{"compound": "In6Se5S", "space_group": "Cm", "system": "sheet, 2 layers", "method": "r2SCAN+D3(BJ)", "⟨d_NN⟩ [Å]": 2.614, "thickness d from the bottommost to the topmost atom [Å]": 13.80, "mean interlayer d-spacing [Å]": 8.421}
{"compound": "PbFCl-type BaFI", "system": "(100) facet, 6.9 Å thin film", "method": "GGA-PBEsol", "⟨d_NN⟩ [Å]": 2.883, "separation of the film's two opposite outermost atomic planes [Å]": 4.935, "shortest nearest-neighbor distance [Å]": 2.529}
{"compound": "InGaAl2N4", "space_group": "I-4", "system": "(100) surface, 11.5 Å film", "method": "GGA-PBE", "⟨d_NN⟩ [Å]": 1.898, "separation of the film's two opposite outermost atomic planes [Å]": 10.72, "shortest nearest-neighbor distance [Å]": 1.490}
{"compound": "TiWN₂", "space_group": "P-3m1, No. 164", "system": "(10-10) facet, 4.9 Å thin film", "method": "GGA-PBE", "⟨d_NN⟩ [Å]": 2.051, "separation of the film's two opposite outermost atomic planes [Å]": 3.682, "shortest nearest-neighbor distance [Å]": 1.978}
{"compound": "Sn₂SSe", "space_group": "R-3m, No. 166", "system": "(11-20) facet, 8.3 Å thin film", "method": "GGA-PBEsol", "⟨d_NN⟩ [Å]": 2.668, "separation of the film's two opposite outermost atomic planes [Å]": 6.346, "shortest nearest-neighbor distance [Å]": 2.632}
{"compound": "PdPtGe₂", "space_group": "Pmc2₁, No. 26", "system": "(010) facet, 6.3 Å thin film", "method": "GGA-PBE", "⟨d_NN⟩ [Å]": 2.477, "separation of the film's two opposite outermost atomic planes [Å]": 4.832, "shortest nearest-neighbor distance [Å]": 2.437}
{"compound": "NiPdFeMn", "space_group": "P4mm, No. 99", "system": "(110) facet, 7.6 Å thin film", "method": "GGA-PBEsol", "⟨d_NN⟩ [Å]": 2.450, "separation of the film's two opposite outermost atomic planes [Å]": 6.101, "shortest nearest-neighbor distance [Å]": 2.362}
{"compound": "PtSrAs", "space_group": "P6₃/mmc, No. 194", "system": "(11-20) facet, 10.7 Å thin film", "method": "GGA-PBE", "⟨d_NN⟩ [Å]": 2.685, "separation of the film's two opposite outermost atomic planes [Å]": 9.021, "shortest nearest-neighbor distance [Å]": 2.396}
{"compound": "BiSbSTe2", "space_group": "R3m", "system": "sheet, 1 layer", "method": "PBE+D3(BJ)", "⟨d_NN⟩ [Å]": 2.925, "thickness d from the bottommost to the topmost atom [Å]": 7.251, "a [Å]": 4.169}
{"compound": "lead dibromide", "space_group": "P3m1, No. 156", "system": "ultrathin sheet, thickness of 2 layers", "method": "r2SCAN+rVV10", "⟨d_NN⟩ [Å]": 3.042, "thickness d from the bottommost to the topmost atom [Å]": 9.695, "mean interlayer d-spacing [Å]": 6.330}
{"compound": "ZnAg₃", "space_group": "C2/m, No. 12", "system": "(010) facet, 8.5 Å thin film", "method": "LDA", "⟨d_NN⟩ [Å]": 2.630, "separation of the film's two opposite outermost atomic planes [Å]": 7.032, "shortest nearest-neighbor distance [Å]": 2.581}
{"compound": "MoSi2-type ZnTi₂", "space_group": "I4/mmm, No. 139", "system": "(110) facet, 6.4 Å thin film", "method": "GGA-PBE", "⟨d_NN⟩ [Å]": 2.699, "separation of the film's two opposite outermost atomic planes [Å]": 4.376, "shortest nearest-neighbor distance [Å]": 2.651}
{"compound": "SnSc₂O₅", "space_group": "Cmcm, No. 63", "system": "(001) facet, 15.7 Å thin film", "method": "GGA-PBEsol", "⟨d_NN⟩ [Å]": 2.001, "separation of the film's two opposite outermost atomic planes [Å]": 13.72, "shortest nearest-neighbor distance [Å]": 1.847}
{"compound": "theta-Al2Cu", "space_group": "I4/mcm", "system": "(101) surface, 9.5 Å film", "method": "GGA-PBE", "⟨d_NN⟩ [Å]": 2.517, "separation of the film's two opposite outermost atomic planes [Å]": 8.226, "shortest nearest-neighbor distance [Å]": 2.455}
{"compound": "monoclinic GaAlO3", "space_group": "C2/m", "system": "(100) surface, 11.5 Å film", "method": "LDA", "⟨d_NN⟩ [Å]": 1.829, "separation of the film's two opposite outermost atomic planes [Å]": 9.746, "shortest nearest-neighbor distance [Å]": 1.799}
{"compound": "GeSb₂Se₄", "space_group": "R3m, No. 160", "system": "ultrathin sheet, layer count 1", "method": "rev-vdW-DF2", "⟨d_NN⟩ [Å]": 2.784, "thickness d from the bottommost to the topmost atom [Å]": 10.53, "a [Å]": 3.992}
{"compound": "umangite (Cu₃Se₂)", "system": "(100) facet, 9.4 Å thin film", "method": "GGA-PBEsol", "⟨d_NN⟩ [Å]": 2.343, "separation of the film's two opposite outermost atomic planes [Å]": 9.147, "shortest nearest-neighbor distance [Å]": 2.302}
{"compound": "FeCu4Al5", "space_group": "P4/mmm", "system": "(101) surface, 5.7 Å film", "method": "GGA-PBEsol", "remark": "doubtful", "⟨d_NN⟩ [Å]": 2.459, "separation of the film's two opposite outermost atomic planes [Å]": 5.280, "shortest nearest-neighbor distance [Å]": 2.341}
{"compound": "SrFCl", "space_group": "P63/mmc", "system": "(11-20) surface, 8.2 Å film", "method": "GGA-PBEsol", "⟨d_NN⟩ [Å]": 2.537, "separation of the film's two opposite outermost atomic planes [Å]": 6.490, "shortest nearest-neighbor distance [Å]": 2.253}
{"compound": "ilmenite magnesium metastannate", "system": "(0001) facet, 18.8 Å thin film", "method": "GGA-PBEsol", "⟨d_NN⟩ [Å]": 2.020, "separation of the film's two opposite outermost atomic planes [Å]": 16.98, "shortest nearest-neighbor distance [Å]": 1.901}
{"compound": "AlInPAs", "space_group": "R3m, No. 160", "system": "(11-20) facet, 12.4 Å thin film", "method": "GGA-PBE", "⟨d_NN⟩ [Å]": 2.461, "separation of the film's two opposite outermost atomic planes [Å]": 11.32, "shortest nearest-neighbor distance [Å]": 2.365}
{"compound": "ZrHfC₂", "space_group": "R-3m, No. 166", "system": "(10-10) facet, 5.7 Å thin film", "method": "GGA-PBEsol", "⟨d_NN⟩ [Å]": 2.135, "separation of the film's two opposite outermost atomic planes [Å]": 4.384, "shortest nearest-neighbor distance [Å]": 2.123}
{"compound": "pyrite-type zinc disulfide", "system": "(001) facet, 9.0 Å thin film", "method": "GGA-PBE", "⟨d_NN⟩ [Å]": 2.209, "separation of the film's two opposite outermost atomic planes [Å]": 7.408, "shortest nearest-neighbor distance [Å]": 2.080}
{"compound": "GaInSe₂", "space_group": "P-3m1, No. 164", "system": "ultrathin sheet, thickness of 3 layers", "method": "PBE+D3(BJ)", "⟨d_NN⟩ [Å]": 2.573, "thickness d from the bottommost to the topmost atom [Å]": 21.54, "mean interlayer d-spacing [Å]": 8.263}
{"compound": "Sn₂CuAu", "space_group": "Imm2, No. 44", "system": "(010) facet, 10.5 Å thin film", "method": "GGA-PBEsol", "⟨d_NN⟩ [Å]": 2.636, "separation of the film's two opposite outermost atomic planes [Å]": 10.21, "shortest nearest-neighbor distance [Å]": 2.482}
{"compound": "Ni₄WTi", "space_group": "C2/m, No. 12", "system": "(100) facet, 11.6 Å thin film", "method": "GGA-PBEsol", "⟨d_NN⟩ [Å]": 2.504, "separation of the film's two opposite outermost atomic planes [Å]": 10.22, "shortest nearest-neighbor distance [Å]": 2.490}
{"compound": "TlAgSe₂", "space_group": "R3m, No. 160", "system": "(11-20) facet, 4.3 Å thin film", "method": "GGA-PBEsol", "⟨d_NN⟩ [Å]": 2.557, "separation of the film's two opposite outermost atomic planes [Å]": 2.993, "shortest nearest-neighbor distance [Å]": 2.508}
{"compound": "FeNi₃", "system": "(111)-oriented film, ca. 8 Å thick, outermost nickel exchanged for platinum", "method": "GGA-PBE", "⟨d_NN⟩ [Å]": 2.491, "thickness d from the bottommost to the topmost atom [Å]": 6.507, "nearest-neighbour distance from a substitution site to the rest of the slab [Å]": 2.507}
{"compound": "BiSbTe₃", "space_group": "R3m, No. 160", "system": "ultrathin sheet, layer count 1", "method": "r2SCAN+D3(BJ)", "⟨d_NN⟩ [Å]": 3.054, "thickness d from the bottommost to the topmost atom [Å]": 7.471, "a [Å]": 4.316}
{"compound": "Ga₂TeSe", "space_group": "R-3m, No. 166", "system": "(11-20) facet, 5.9 Å thin film", "method": "GGA-PBEsol", "⟨d_NN⟩ [Å]": 2.709, "separation of the film's two opposite outermost atomic planes [Å]": 4.063, "shortest nearest-neighbor distance [Å]": 2.654}
{"compound": "ZrHfCO", "space_group": "R3m, No. 160", "system": "(11-20) facet, 9.7 Å thin film", "method": "GGA-PBEsol", "⟨d_NN⟩ [Å]": 2.196, "separation of the film's two opposite outermost atomic planes [Å]": 8.115, "shortest nearest-neighbor distance [Å]": 2.137}
{"compound": "HgRu₂Si", "space_group": "P4/mmm, No. 123", "system": "(110) facet, 6.2 Å thin film", "method": "GGA-PBEsol", "⟨d_NN⟩ [Å]": 2.532, "separation of the film's two opposite outermost atomic planes [Å]": 4.617, "shortest nearest-neighbor distance [Å]": 2.399}